Computed values

According to PET-MAD-S 1.6 (machine-learned potential), ZrTaN2 (P-6m2) (-0.75% uniaxial strain along [11-20]) has a lowest zone-centre optic mode frequency (negative when imaginary) of 154.4 1/cm.